Simulation summary

According to DFT (r2SCAN), an In atom (neighbours O at 2.03, 2.08, 2.10 and 2.12 Å; nearest metal In at 3.22 Å; 2.25 Å from the defect) at an O vacancy (charge +2; the missing O was bonded to 4 In; nearest metals In at 2.2 Å, In at 2.4 Å, In at 2.7 Å, In at 2.8 Å and In at 3.5 Å) in amorphous InGaZnO_x (In/Ga/Zn molar ratio 10/1/1) (remark: such values missed their lab check, which had only other elements; a learned potential made the glass) has a ¹¹⁵In NQCC (C_Q) of 422 MHz and an EFG tensor asymmetry of 0.74.
At the DFT (r2SCAN) level, a complex of one oxygen vacancy and 2 hydrogen atoms near the interface of HfO2 on GaN(0001) (depth 0.8 Å in a-HfO2 from interface 1 with the Ga face (0001) of GaN) (remark: one site in one model; includes a wider rearrangement of the stack; a lower structure may be missing; the passivant doesn't stay bonded at the defect; not checked against measurements) shows a binding energy (positive if bound) relative to 2 separate atoms of interstitial H 4.6 Å into the amorphous HfO2 (Fermi level at the VBM of GaN) of -1.72 eV.
At the PBEsol on HSE06 geometries level, O incorporated on the C sublattice next to a Si-on-C antisite defect in 4H-SiC (4H polytype, charge +1, spin 1/2, on the hexagonal site of C and the quasi-cubic site of C, about Cs symmetry, nucleus: Si with 3 C at 1.87 Å, with the most spin) (remark: this charge is never the stable one) shows a spin-up minus spin-down electron count in the atom's Voronoi cell of 0.400 electrons.
At the HSE06 on r2SCAN geometries level, an O atom (bonded to 1 In and 2 Ga; 2.80 Å from the defect) at interstitial H (charge -1; as H on metal; nearest metals In at 1.8 Å, In at 3.0 Å, Ga at 3.1 Å, Ga at 3.2 Å and Ga at 3.2 Å) in amorphous InGaZnO_x (In/Ga/Zn molar ratio 1/4/1) (remark: such values missed their lab check; a learned potential made the glass; usually not the lowest form at this charge; includes a lasting rearrangement of the glass) shows a NQCC C_Q for ¹⁷O of 5.99 MHz.
According to DFT (r2SCAN), Si self-diffusion along the Σ3 (112)[1-10] symmetric tilt grain boundary in diamond-cubic Si (charge 0) (remark: not checked against measurements; not relaxed in its magnetic state) has an activation energy in the easiest direction minus the bulk value of -1.50 eV.
According to DFT (r2SCAN), an O atom (bonded to 3 Ga; 3.80 Å from the defect) at an O vacancy (charge +2; the missing O was bonded to 3 Ga; nearest metals Ga at 2.0 Å, Ga at 2.2 Å, Ga at 2.6 Å, Ga at 3.1 Å and Ga at 3.4 Å) in amorphous Ga2O3 (remark: such values missed their lab check; a learned potential made the glass) has a NQCC C_Q for ¹⁷O of 5.81 MHz and an EFG tensor asymmetry of 0.51.
According to hybrid DFT (HSE06), F incorporated on the O sublattice in monoclinic HfO2 (space group P21/c) (at the 4e position, surrounded by 3 hafnium and 1 oxygen atoms averaging 2.19 Å away) (remark: a charge may not be stable; the host's gap may be too narrow; this method missed its lab check) has an E_c − ε(+1/0) of 0.20 eV and an E_c − ε(0/−1) of 0.08 eV.
According to DD-PBE0 on HSE06 geometries, C on O's site next to Sn on In's site in bixbyite In2O3 (space group Ia-3) (charge 0, spin 1/2, on the In site with 6 O at a mean 2.18 Å, about C1 symmetry, nucleus: C with 1 Sn at 2.12 Å and 3 In at 2.15 to 2.40 Å, part of the defect and with the most spin) has an isotropic ¹³C hyperfine coupling constant of 57.2 MHz, a ¹³C anisotropic hyperfine parameter b (A∥ = a + 2b) of 58.0 MHz and a spin-up minus spin-down electron count in the atom's Voronoi cell of 0.711 electrons.
According to PBEsol ΔSCF on r2SCAN+rVV10 geometries, an N atom (in C6H18N3Zr; bonded to 2 C and Zr; one of 2 alike) of the adsorbed product of the step N-Zr(NEtMe)3* + NH3 → N-Zr(NH2)(NEtMe)2* + HNEtMe (earlier: Zr(NEtMe)4 binds at N-H and loses NEtMe as HNEtMe) on β-Si3N4(0001) with 6.0 NH2 and 6.0 NH per nm² (coverage 0.67 per nm²) (remark: its lab check passed, but had no case like this; the product may have lower forms) has a N 1s binding energy (referenced to the vacuum level of the adsorbate-free surface, calibrated to one measured line) of 401.27 eV and a N 1s chemical shift referenced to the substrate's own N 1s line of 0.72 eV.
At the HSE06 on r2SCAN geometries level, a Zn atom (bonded to 4 O; 2.75 Å from the defect) at interstitial H (charge -1; as a hydroxyl; nearest metals Zn at 2.4 Å, Zn at 2.4 Å, In at 2.6 Å, In at 2.7 Å and Zn at 2.7 Å) in amorphous In-Zn mixed oxide with a molar In-to-Zn ratio of 1:2 (remark: such values missed their lab check; a learned potential made the glass; it may ionize in a larger cell; metals trap two of the electrons, and in HSE06 such forms are almost never as stable as charge +1; includes a lasting rearrangement of the glass) shows a zinc-67 quadrupolar coupling C_Q of -21.9 MHz.
According to PBE0-D3(BJ)//ωB97X-D3(BJ), the gas-phase ion-pair formation e⁻ + Nb(SiMe3)Cl4 → NbCl4⁻ + SiMe3⁺ + e⁻ (remark: not checked against measurements) has a thermochemical threshold E_th(0 K) of 5.26 eV.
According to DFT (r2SCAN), an O atom (bonded to 3 In; 3.76 Å from the defect) at interstitial H (charge -1; as a hydroxyl; nearest metals Ga at 2.3 Å, Ga at 2.6 Å, In at 2.6 Å, Ga at 2.6 Å and In at 2.7 Å) in amorphous In-Ga oxide (In:Ga = 1:1) (remark: such values missed their lab check; a learned potential made the glass; metals trap two of the electrons, and in HSE06 such forms are almost never as stable as charge +1; includes a lasting rearrangement of the glass) has a NQCC C_Q for ¹⁷O of 4.89 MHz and an EFG tensor asymmetry of 0.10.
According to r2SCAN+rVV10, the band of the C-C stretch of CH bonded to two C and Ru (mixed with the bend of CH bonded to two C and Ru; the highest in wavenumber of 3 such; 3 modes per cell) at the reacting site after the step RuCp2 → C10H9Ru* + H* (RuCp2 dissociates at a C-H bond of a ring) on Ru(0001) with a (2×2) O adlayer at quarter-monolayer coverage in hcp hollows (simulation cell of 1.0 nm²) (remark: such values missed their lab check in r2SCAN+rVV10; the product may have lower forms) has a mean harmonic wavenumber weighted by IR intensity of 1385 cm-1 and a harmonic freq. (deuterated, H → D) of 1328 cm-1.
According to rev-vdW-DF2, (CH3)2NH adsorbed on the clean Ag(111) surface (associative (non-dissociative) adsorption at 0.87 nm⁻²) has a shortest bond from adsorbate N to surface Ag of 2.44 angstrom.
At the RPBE on rescaled rev-vdW-DF2 geometries level, a single Zn-for-Ti substitution 0.8 Å under the mixed Si–Ti termination of TiSi(210) (setting with a > c > b) (remark: the same calculation in rev-vdW-DF2 missed its lab check on pure metals) shows a reaction energy ΔE for host + Zn(s) → Zn-substituted host + Ti(s) of 1.98 eV and a segregation energy relative to the equivalent site 5.1 Å below the surface (negative if this site is favored) of -1.07 eV.
According to ωB97M-V/SMD//B3LYP-D4, the earliest intermediate in F⁻ cleavage of Si–N in the nitride model cluster SiF3–N(SiH3)2 (silicon nitride, aqueous) (4 further explicit waters, etchant at 1 mol/L, associative path; at this point: adduct) has a WBI(Si–N_leaving) of 0.75, a central Si atomic charge (IAO) of 1.99 e and a leaving-nitrogen IAO charge of -1.33 e.
According to LC-ωPBE-D3(BJ)/SMD//B3LYP-D4, HCl-mediated Al–N bond scission in the AlN model cluster Al(OH)2(H2O)-NHAl(OH)2(H2O) in water (3 more waters included explicitly, 1 mol dm⁻³ etchant with its components already associated, proceeds directly with no adduct) (remark: this method missed its lab check; the metal has fewer neighbors than in many solids, so may react far more easily than its film; the metal may hold too few waters; ωB97M-V's barriers on metals are below measured ones; forms with a further bridge, which can be much lower, were left out) has an overall free-energy barrier ΔG‡ (25 °C, largest climb from the reactants or any earlier minimum) of 61.8 kJ mol⁻¹ and a log10 of the Eyring rate constant per bond (s⁻¹) at 25 °C and 1 M preassociated etchant of 2.0.
According to PBE0-D3(BJ)//ωB97X-D3(BJ), the gas-phase reaction TaHI4 + H2 → TaH2I3 + HI (remark: the same calculation in ωB97M-V missed its lab check on transition metals' reaction enthalpies) has a ΔH_r(T = 298 K) of 124.9 kJ mol⁻¹.
According to ωB97X-D3(BJ), gaseous Sc(tBu)Cl2⁺ (doublet, rearranged, cation of: (tert-butyl)dichloroscandium) has a Sc Hirshfeld charge of 0.68 e, a Hirshfeld (stockholder) charge of each Cl atom of -0.16 e, a Hirshfeld spin population ρ_spin(Sc) of 0.15, a lowest spin population on an individual chlorine atom from Hirshfeld analysis of 0.00 and a maximum Hirshfeld N_α − N_β on one Cl atom of 0.02.
According to r2SCAN ΔSCF, a hydroxyl's O at an O vacancy holding two H (charge +2) in amorphous In-Ga-Zn oxide (In:Ga:Zn = 3:1:2) (remark: a learned potential made the glass; some sites include a lasting rearrangement of the glass) has a 1σ spread of the O 1s core-level binding-energy shift over 7 sites of 0.37 eV.
At the ωB97M-V//ωB97X-D3(BJ) level, the gas-phase ion-pair formation e⁻ + AsH2(SMe) → AsH2⁻ + SMe⁺ (rearranged) + e⁻ (remark: not checked against measurements) shows a thermochemical threshold E_th(0 K) of 9.09 eV.
At the rev-vdW-DF2 level, Ni in place of one Mo atom 1.2 Å below the Si-terminated hexagonal MoSi2(10-11) surface (remark: this method missed its lab check on pure metals) shows a substitution energy E_sub (Ni from FM bulk Ni, Mo to bulk Mo) of 0.85 eV and a segregation energy relative to the equivalent site 4.6 Å below the surface (negative if this site is favored) of -0.77 eV.
At the HSE06+D3(BJ) level, interstitial H near the h-BN/monolayer WSe2 interface (site 0.5 Å deep in the WSe2 monolayer from interface 2, bound to 1 N (charge +1) or to 1 B (charge -1)) (remark: one site in one model; a metastable level; includes a wider rearrangement of the stack; not converged with the cell's size; this method missed its lab check) shows an energy separation from the monolayer WSe2 VBM up to the (+1/0) transition level of 1.58 eV, a depth of the (+1/0) trap level below the conduction band edge of monolayer WSe2 of 0.17 eV, a transition level above valence band of h-BN (+1/0) of 3.08 eV, a transition level below conduction band of h-BN (+1/0) of 2.44 eV, an energy separation from the monolayer WSe2 VBM up to the (0/-1) transition level of 0.98 eV and a depth of the (0/-1) trap level below the conduction band edge of monolayer WSe2 of 0.77 eV.
At the DFT (r2SCAN) level, one excess Ge atom in NbB2 (space group P6/mmm) (on a B site, having kicked out the B atom) shows a magnetic moment on the Ge atom of 0 μB, a relaxation volume ΔV_rel of 22.1 Å3 and a shortest germanium-boron distance of 1.99 angstrom.
According to r2SCAN+rVV10, the removal of one surface atom as NH3(g) on GaN(10-10), with one OH on each top Ga and one H on each top N, after adsorbing 1.0 HF per nm² (0.99 nm² cell) (remark: not checked against measurements; a rebuilt layer, which a real surface needn't reach; an upper bound) has an energy of removal at the most favourable site found, using surface ligands where any are needed of 0.55 eV.
According to HSE06 on r2SCAN geometries, a Zn atom (bonded to 5 O; 2.30 Å from the defect) at interstitial H (charge -1; as a hydroxyl; nearest metals Zn at 2.3 Å, In at 2.6 Å, Ga at 2.8 Å, In at 2.9 Å and Zn at 3.0 Å) in amorphous In-Ga-Zn oxide (In:Ga:Zn = 5:1:3) (remark: such values missed their lab check; a learned potential made the glass; it may ionize in a larger cell; metals trap two of the electrons, and in HSE06 such forms are almost never as stable as charge +1) has a zinc-67 quadrupolar coupling C_Q of -11.6 MHz.
According to DFT (r2SCAN), Hf incorporated on the Al sublattice next to Zn incorporated on the Al sublattice in wurtzite AlN (space group P63mc) (global-minimum configuration found for each charge state) (remark: not checked against measurements) has a min eig(P_ij), elastic dipole tensor, q = +1, E_F − E_VBM = 0 (positive for expansion) of 13.4 eV, an elastic dipole P_mid (intermediate eigenvalue, positive for outward expansion of the crystal), charge +1, E_F = VBM of 15.2 eV and a largest principal value of the elastic dipole tensor in charge state +1 with the Fermi level at the VBM (positive for lattice expansion) of 15.5 eV.
At the PBEsol + non-self-consistent spin-orbit coupling on rescaled r2SCAN geometries level, an unsupported nanowire of diameter 0.63 nm with its axis along [110], made of Os2Al3 (space group I4/mmm) (10 atoms/cell, cell formula Al6Os4, 300 K, I ∥ wire axis) (remark: not checked against measurements; functionals differ widely on its moments; very sensitive to the Fermi level) shows a Sharvin conductance at a Fermi-level offset of -0.2 eV of 2.82 G₀, a Sharvin conductance at a Fermi-level offset of -0.1 eV of 1.81 G₀, a Sharvin conductance at a Fermi-level offset of +0.1 eV of 4.12 G₀ and a Sharvin conductance at a Fermi-level offset of +0.2 eV of 2.77 G₀.
At the r2SCAN+rVV10 level, the band of the antisymmetric C-H stretch of CH3 bonded to N (3 modes per cell) at the reacting site after the step SiMe3(NMe2) → SiMe3* + NMe2* on half a monolayer of O in threefold-hollow sites on Mo(110), 2×1 (simulation cell of 1.1 nm²) (remark: not checked against measurements; the product may have lower forms) shows an infrared intensity I_⊥ (per cell, field perpendicular to the surface plane) of 6.7 km/mol.
At the G0W0@ωB97X-D3(BJ)//ωB97X-D3(BJ) level, gaseous Fe(C2H4)(CO)3 (name: tricarbonyl(ethylene)iron) (remark: not checked against measurements; a ground state's spin is unsure) shows an electron binding energy of occupied level 19, numbered downward from the highest with degenerate levels taken together of 16.6 eV, an electron binding energy of occupied level 20, numbered downward from the highest with degenerate levels taken together of 18.6 eV, an electron binding energy of occupied level 21, numbered downward from the highest with degenerate levels taken together of 19.0 eV, an electron binding energy of occupied level 22, numbered downward from the highest with degenerate levels taken together of 20.0 eV, an electron binding energy of occupied level 23, numbered downward from the highest with degenerate levels taken together of 24.9 eV and an electron binding energy of occupied level 24, numbered downward from the highest with degenerate levels taken together of 34.5 eV.
According to PBEsol on HSE06 geometries, N incorporated on the As sublattice next to Si incorporated on the Ga sublattice in ZB GaAs (charge 0, spin 1/2, about Cs symmetry, nucleus: Ga with 1 N at 2.16 Å and 3 As at 2.50 to 2.51 Å, 3.34 Å from the atom with the most spin, mean of 2 alike) (remark: this charge is never the stable one; probably depends on the cell's size; the isotropic part lacks core polarization) has a ⁶⁹Ga isotropic hyperfine coupling of 462 MHz and a Ga-69 dipolar hyperfine constant A_dip (A∥ = A_iso + 2A_dip) of 5.65 MHz.
According to LC-ωPBE-D3(BJ)/SMD//B3LYP-D4 with no outer waters, the aqueous conversion of [Ce(C5H7O2)(H2O)6]³⁺ (square antiprismatic, singlet, ligand bound by 2 carbonyl O) to [Ce(C5H7O2)(H2O)8]³⁺ (bicapped square antiprismatic, singlet, ligand bound by 2 carbonyl O) (balanced by liquid water; ligand, in any protonation state: acetylacetonate) (remark: not checked against measurements) has a ΔG°(25 °C) of 47.2 kJ mol⁻¹.